Computed values

Pd2Ge (10-10) [P-62m] deposited on ZnO (10-10) [P6_3mc] | r2SCAN+rVV10 | minimum distance across the interface d_min: 1.93 Å | interface dipole Δ: -0.04 eV